DFT results

* NbNi47Ge16 in I4/mmm: r²SCAN K0 213 GPa
* BaCaTi₂O₆ in Fm3̄m: r²SCAN K0 187 GPa